Sc2HfIr3Ge3 (Amm2) | r2SCAN | unscreened plasma energy of the conduction electrons 4.00 eV | lowest unscreened intraband plasma energy over electric-field directions 1.84 eV | lowest plasmon excitation energy 20.70 eV | solar absorptance at zero transmittance 49 % | luminous transmittance of a 10 nm thick film 30 % | bandwidth of hyperbolic dispersion 0.65 eV
orthorhombic VOF3 (P212121, no. 19) | r2SCAN+rVV10 | Bader volume averaged over V sites 6.3 Å^3 | Bader volume averaged over O sites 13.2 Å^3 | Bader volume averaged over F sites 12.9 Å^3
LaBiO3 (P21/c) | r2SCAN | La 5d PDOS per atom integrated over occupied states 1.2 | occupied La 5d band centre relative to the VBM -2.57 eV | La 4f PDOS per atom integrated over occupied states 0.2 | occupied La 4f band centre relative to the VBM -1.78 eV | Bi 6s PDOS per atom integrated over occupied states 1.7 | occupied Bi 6s band centre relative to the VBM -8.52 eV
cubic Dy3InC (Pm-3m, no. 221) | r2SCAN | real part ε_1 of the complex permittivity for 633 nm light 11 | Im(ε) at 633 nm 16
cubic Cu2TiGa (F-43m, no. 216) | r2SCAN | absorption cross section per unit volume of a small sphere in water from 400 to 700 nm 15 μm²/μm³ | absorption cross section per unit volume of a small sphere in water from 700 to 1350 nm 6.7 μm²/μm³
tetragonal CsTlSe (P4/nmm, no. 129) | r2SCAN+rVV10 | energy offset between the first and second valence bands 0.00 eV
MoSi2-type Hf2Cu (I4/mmm, no. 139) | r2SCAN | absorption cross section per unit volume of a small sphere in water from 400 to 700 nm 12 μm²/μm³ | absorption cross section per unit volume of a small sphere in water from 700 to 1350 nm 5.2 μm²/μm³
triclinic MnAu8Al2 (P-1, no. 2) | r2SCAN | electronic DOS at the Fermi energy 0.26 per eV per atom
trigonal V3CrGa2N2 (P3m1, no. 156) | r2SCAN | G 114 GPa | E 277 GPa | transverse contraction ratio 0.21 | crystallographic density D_x 6.62 g/cm^3 | bulk modulus (K) 161 GPa | universal anisotropy factor A_U 0.11
triclinic RbBiCuBr6 (P1, no. 1) | r2SCAN+U+rVV10 | occupied Cu 3d band centre relative to the VBM -3.40 eV | Br 4p PDOS per atom integrated over occupied states 5.5 | occupied Br 4p band centre relative to the VBM -1.59 eV
rhombohedral CuInSn2 (R3m, no. 160) | r2SCAN | principal EFG component V_zz at the Cu site 1.92 ×10²¹ V/m² | copper electric field gradient (EFG) asymmetry parameter 0.00 | absolute value of eQV_zz/h at the copper nucleus 10.2 MHz | highest ν_NQR(Cu) 5.12 MHz | principal EFG component V_zz at the In site -7.14 ×10²¹ V/m² | indium electric field gradient (EFG) asymmetry parameter 0.00
monoclinic Zr8C3N2 (C2/m, no. 12) | r2SCAN | Zr 4d PDOS per atom integrated over occupied states 2.8 | Zr 4d-band center vs. E_F (occupied states) -2.60 eV | C 2p PDOS per atom integrated over occupied states 3.3 | C 2p-band center vs. E_F (occupied states) -3.37 eV | N 2p PDOS per atom integrated over occupied states 4.1 | N 2p-band center vs. E_F (occupied states) -4.87 eV
rhombohedral PrHBr2 (R3m, no. 160) | r2SCAN+rVV10 (remark: 4f levels left out) | distance to the convex hull 0.0 meV atom⁻¹ | crystallographic density D_x 5.10 g/cm^3
monoclinic MnFe(PO4)2 (P21/m, no. 11) | r2SCAN+U shifted to the HSE06 gap | n_∞ 1.87 | high-frequency relative permittivity 3.50 | n at 589 nm 1.95 | optical birefringence (λ → ∞) 0.123 | optical anisotropy Δn (589 nm) 0.151 | direct absorption edge (α = 1 μm⁻¹) 2.71 eV
Sc2Mg2AgAu2Zn (P-4m2) | r2SCAN | real part ε_1 of the complex permittivity for 633 nm light -6.1 | Im(ε) at 633 nm 8.0
cubic MgAg2Zn (Fm-3m, no. 225) | r2SCAN | PDOS(E_F) of silver 4d orbitals per eV per atom of Ag 0.030 | PDOS(E_F) of zinc 3d orbitals per eV per atom of Zn 0.004